[transition-state theory on HSE06-D3(BJ)//r2SCAN+rVV10] amorphous HfO2 with 6.7 OH per nm², reaction [C2H5O]* + Hf(NEtMe)4 → NEtMe* + [C2H5O]Hf(NEtMe)3 (Hf(NEtMe)4 = tetrakis(ethylmethylamido)hafnium) at a full inhibitor layer of ethanol (bound by EtOH + OH* → C2H5O* + H2O; 5.9 per nm²), less one molecule per cell,, 1.19 nm² cell, gas at 10 Pa (remark: not checked against measurements; crowded by its periodic images; from a constrained structure, not a true saddle; one patch of a glass that a learned potential made; the separated products may be too high; with estimated vibrations): log10 of the net rate per site in s⁻¹ at 150 °C, ignoring competing reactions = -19.0, log10 of the net rate per site in s⁻¹ at 250 °C, ignoring competing reactions = -16.3, log10 of the net rate per site in s⁻¹ at 350 °C, ignoring competing reactions = -14.4
[transition-state theory on optB88-vdW//r2SCAN+rVV10] (110) face of tungsten with a half monolayer of atomic oxygen adsorbed in threefold hollow positions (2×1 periodicity), reaction RuO4 → RuO3* + O*, surface cell area 1.13 nm², p = 10 Pa (remark: r2SCAN+rVV10 missed its lab check on sticking probabilities; a bond of the adsorbed molecule is much longer than in the gas; a higher saddle may lie on the way; a lower path may exist; includes a rearrangement of the surface; other bonds change too; the product can fall back, so it assumes a further step that takes 1 s): log10 of the net rate per site in s⁻¹ at 150 °C, ignoring competing reactions = -0.5, log10 of the net rate per site in s⁻¹ at 250 °C, ignoring competing reactions = -0.4, log10 of the net rate per site in s⁻¹ at 350 °C, ignoring competing reactions = -0.3, log10 of the net rate per site in s⁻¹ at 450 °C, ignoring competing reactions = -0.2
[transition-state theory on rev-vdW-DF2//r2SCAN+rVV10] pristine (100) surface of TiN, reaction [C7H8N]* + MoCl5 → Cl* + [C7H8N]MoCl4* at a full inhibitor layer of p-toluidine (bound by toluidine → C7H8N* + ½ H2; 5.6 per nm²), less one molecule per cell,, surface cell area 1.78 nm², p = 10 Pa (remark: not checked against measurements; each molecule is taken to wait as the bound ion; from a constrained structure, not a true saddle; in the adsorbed product the ligand only bridges to the surface; the adsorbed precursor is ionized, so this holds only at about one per cell; the product can fall back, so it assumes a further step that takes 1 s; the top may be a constrained point on the way into the layer; the top of the way in, as none of the reaction's own was located; with estimated vibrations): log10 of the net rate per site in s⁻¹ at 250 °C, ignoring competing reactions = -13.7, log10 of the net rate per site in s⁻¹ at 400 °C, ignoring competing reactions = -12.7, log10 of the net rate per site in s⁻¹ at 550 °C, ignoring competing reactions = -13.1
[r2SCAN+rVV10] cobaltocene-exposed amorphous SiO2 (4.1 OH·nm⁻²) carrying O-Co(C5H5)* from reaction with O-H*, with CpH released, reaction Co(C5H5)* + H2 → CoH* + CpH, 1.45 nm² supercell (remark: one patch of a glass that a learned potential made; the precursor's own reaction is doubtful; the slab has a lower form): ZPE(TS) − ZPE(separated reactants) = 0.14 eV